{"formula": "Pt7Ni5", "sg": "No. 10", "case": "neutral Ni antisite on the Pt site (Ni_Pt) (next to 7 Ni and 5 Pt), 24-atom cell", "xc": "r2SCAN", "mean outward shift of the defect site's first shell of neighbours [Å]": -0.037, "largest shift of a host atom [Å]": 0.140}
{"formula": "InGa3Al4As8", "sg": "No. 5", "case": "neutral Al monovacancy (V_Al) (site 1 of 3), 32-atom cell", "xc": "r2SCAN", "mean outward shift of the defect site's first shell of neighbours [Å]": -0.088, "largest shift of a host atom [Å]": 0.283}
{"formula": "InAlPSb", "sg": "No. 11", "case": "neutral P antisite on the Sb site (P_Sb), 32-atom cell", "xc": "PBEsol", "mean outward shift of the defect site's first shell of neighbours [Å]": -0.244, "largest shift of a host atom [Å]": 0.638}
{"formula": "TiSi3TaC5", "sg": "No. 156", "case": "neutral C monovacancy (V_C) (site 1 of 5), 40-atom cell", "xc": "r2SCAN", "mean outward shift of the defect site's first shell of neighbours [Å]": -0.139, "largest shift of a host atom [Å]": 0.207}
{"formula": "Ti5InGa2", "sg": "No. 140", "case": "neutral In monovacancy (V_In), 32-atom cell", "xc": "r2SCAN", "mean outward shift of the defect site's first shell of neighbours [Å]": -0.267, "largest shift of a host atom [Å]": 1.212}
{"formula": "Ti4NbC3N2", "sg": "No. 166", "case": "neutral C antisite on the N site (C_N), 40-atom cell", "xc": "r2SCAN", "mean outward shift of the defect site's first shell of neighbours [Å]": -0.010, "largest shift of a host atom [Å]": 0.017}
{"formula": "MgTaIr2", "sg": "No. 123", "case": "neutral Ta antisite on the Ir site (Ta_Ir), 32-atom cell", "xc": "r2SCAN", "mean outward shift of the defect site's first shell of neighbours [Å]": 0.045, "largest shift of a host atom [Å]": 0.097}
{"formula": "Cu6SnO8", "sg": "No. 225", "case": "neutral Sn antisite on the Cu site (Sn_Cu), 30-atom cell", "xc": "r2SCAN", "mean outward shift of the defect site's first shell of neighbours [Å]": 0.042, "largest shift of a host atom [Å]": 0.107}
{"formula": "La2SeF2Cl2", "sg": "No. 166", "case": "neutral La monovacancy (V_La), 28-atom cell", "xc": "r2SCAN+D3(BJ)", "remark": "doubtful: the cell, or its vacuum, may be too small for this result", "mean outward shift of the defect site's first shell of neighbours [Å]": 0.494, "largest shift of a host atom [Å]": 0.992}
{"formula": "Ir", "sg": "No. 12", "case": "neutral vacancy (V_Ir) (site 2 of 2), 27-atom cell", "xc": "r2SCAN", "mean outward shift of the defect site's first shell of neighbours [Å]": -0.030, "largest shift of a host atom [Å]": 0.053}
{"formula": "In3Ga4AlSb8", "sg": "Pm", "case": "neutral In-on-Ga antisite (site 4 of 4), 32-atom cell", "xc": "r2SCAN", "mean outward shift of the defect site's first shell of neighbours [Å]": 0.116, "largest shift of a host atom [Å]": 0.128}
{"formula": "MgPtAl5", "sg": "No. 123", "case": "neutral Mg antisite on the Pt site (Mg_Pt), 28-atom cell", "xc": "r2SCAN", "mean outward shift of the defect site's first shell of neighbours [Å]": 0.090, "largest shift of a host atom [Å]": 0.090}
{"formula": "BaZnCr2O8", "sg": "No. 148", "case": "neutral Ba monovacancy (V_Ba), 48-atom cell", "xc": "r2SCAN", "mean outward shift of the defect site's first shell of neighbours [Å]": 0.070, "largest shift of a host atom [Å]": 0.082}
{"formula": "SiC", "sg": "No. 44", "case": "neutral C monovacancy (V_C) (site 2 of 3), 30-atom cell", "xc": "r2SCAN", "mean outward shift of the defect site's first shell of neighbours [Å]": -0.277, "largest shift of a host atom [Å]": 0.903}
{"formula": "ScZn3AlO6", "sg": "R3m", "case": "neutral O vacancy (site 6 of 6), 33-atom cell", "xc": "r2SCAN", "mean outward shift of the defect site's first shell of neighbours [Å]": -0.071, "largest shift of a host atom [Å]": 0.414}
{"formula": "Rb2LiInF6", "sg": "No. 225", "case": "neutral In monovacancy (V_In), 40-atom cell", "xc": "r2SCAN", "mean outward shift of the defect site's first shell of neighbours [Å]": 0.211, "largest shift of a host atom [Å]": 0.211}
{"formula": "WMo3Cu2Al10", "sg": "Cmmm", "case": "neutral Al vacancy (next to 6 Al, 2 Cu, 3 Mo and 1 W), 32-atom cell", "xc": "r2SCAN", "mean outward shift of the defect site's first shell of neighbours [Å]": -0.047, "largest shift of a host atom [Å]": 0.148}
{"formula": "PdAg5Sn2", "sg": "No. 156", "case": "neutral Pd monovacancy (V_Pd), 32-atom cell", "xc": "PBEsol", "mean outward shift of the defect site's first shell of neighbours [Å]": -0.042, "largest shift of a host atom [Å]": 0.092}
{"formula": "Pt3TeS2Se3", "sg": "No. 8", "case": "neutral S monovacancy (V_S) (site 2 of 2), 27-atom cell", "xc": "r2SCAN+D3(BJ)", "mean outward shift of the defect site's first shell of neighbours [Å]": 0.002, "largest shift of a host atom [Å]": 0.107}
{"formula": "Ga3AlP3Sb", "sg": "No. 160", "case": "neutral Sb monovacancy (V_Sb), 32-atom cell", "xc": "r2SCAN", "mean outward shift of the defect site's first shell of neighbours [Å]": -0.363, "largest shift of a host atom [Å]": 0.640}
{"formula": "Lu5Ge3O", "sg": "No. 193", "case": "neutral O monovacancy (V_O), 36-atom cell", "xc": "r2SCAN", "mean outward shift of the defect site's first shell of neighbours [Å]": 0.059, "largest shift of a host atom [Å]": 0.067}
{"formula": "W3VS7Se", "sg": "No. 6", "case": "neutral S monovacancy (v_S) (site 4 of 7), 24-atom cell", "xc": "r2SCAN+D3(BJ)", "mean outward shift of the defect site's first shell of neighbours [Å]": -0.039, "largest shift of a host atom [Å]": 0.072}
{"formula": "In2Ga5P2As5", "sg": "Cm", "case": "neutral In-on-As antisite (site 1 of 5), 42-atom cell", "xc": "r2SCAN", "mean outward shift of the defect site's first shell of neighbours [Å]": 0.120, "largest shift of a host atom [Å]": 0.148}
{"formula": "SrZn4Ge3", "sg": "No. 123", "case": "neutral Sr monovacancy (V_Sr), 32-atom cell", "xc": "r2SCAN", "mean outward shift of the defect site's first shell of neighbours [Å]": -0.066, "largest shift of a host atom [Å]": 0.125}